Computed values

In₄AlN₅ (I4/mmm, no. 139) by SevenNet-0 (machine-learned potential) => G_Hill 78.18 GPa, Young's modulus E in the Hill approximation 204.6 GPa, elastic stiffness constant C11 308.2 GPa, elastic stiffness constant C12 107.8 GPa, elastic stiffness constant C13 137.9 GPa, elastic stiffness constant C33 226.0 GPa
Co₂PtPd (P4mm, no. 99), -3.6% biaxial strain in the (110) plane, other dimensions held by GGA-PBE => net magnetization 1.1 μ_B/atom
Zn₂STe (R3m, no. 160) by GGA-PBE => B0 53 GPa
CaRh₂O₄ (Fd3̄m, no. 227) by GGA-PBE => theoretical band gap 1.2 eV
Sn2Si3 (Imm2), +1.5% shear strain between [100] and [001] by r2SCAN meta-GGA => near-Fermi-level density of states (DOS, window half-width ≈ 0.2 eV) 0.050 states/eV per atom
WMoS₄, two-dimensional (2D) nanosheet, +1.5% uniaxial strain in its plane, at right angles to a shortest lattice vector by Stillinger-Weber (force field) => E_strained − E_unstrained 2.133 meV atom⁻¹, uniaxial stress as force per unit width (positive for tension) 1.607 N/m
NiBi₄ (P4/nbm, no. 125) by MACE-MPA-0 (machine-learned potential) (remark: without LO-TO splitting) => highest Γ-point phonon frequency 116 cm⁻¹
rock-salt CsI by revPBE => average electron effective mass 0.36 m0; vs expt.: CsI (CsCl type, Pm-3m): electron mass = 0.96 m_e (polaron mass)